Task: estimate the HISS result for O vacancy in the vicinity of the a-InGaZnO4/a-SiO2 interface (0.8 Å into the amorphous InGaZnO4 from interface 1, total charge 0, reaction: among the atoms of the O vacancy + H2, a step that breaks Ga-H, In-O, In-O, In-Si and O-H and forms Ga-H, In-O, In-O and Si-H) (remark: one path at one site in one model; not checked against measurements).
Answer: total-energy change from initial to final state -0.34 eV

Task: estimate the DFT-HSE06 result for an N dangling bond (backed by two Si and one Ga) near the interface of Si3N4 on the polar faces of Al0.25Ga0.75N (1.1 Å into the amorphous Si3N4 from interface 1, the metal face, (0001), of Al0.25Ga0.75N against Si3N4, total charge 0, reaction: N-H + H′2 → N-H′ + HH′) (remark: one path at one site in one model; an end point may not be fully relaxed; the path dips below its start; not checked against measurements).
Answer: total-energy change from initial to final state -0.20 eV

Q: What does RPBE give for an O vacancy near the interface of SiO2 on Si(001) (0.0 Å into the Si from interface 1, total charge 0, reaction: Si-Si + H2 → Si-H + H-Si) (remark: one path at one site in one model; the reactants have a lower arrangement; the products have a lower arrangement; not checked against measurements)?
A: The total-energy change from initial to final state is -0.12 eV.

Task: estimate the r2SCAN+rVV10 result for a regular Si-O bond near the interface of orthorhombic Hf0.5Zr0.5O2(100) on amorphous SiO2 (0.6 Å into the amorphous SiO2 from interface 1, total charge 0, reaction: among the atoms of Si-O + HF, a step that breaks Hf-O, Hf-O, Si-O, Si-F and O-H and forms Hf-O, Hf-O, Si-F, Si-O and O-H) (remark: one path at one site in one model; may include a change elsewhere in the stack; not checked against measurements).
Answer: total-energy change from initial to final state 1.97 eV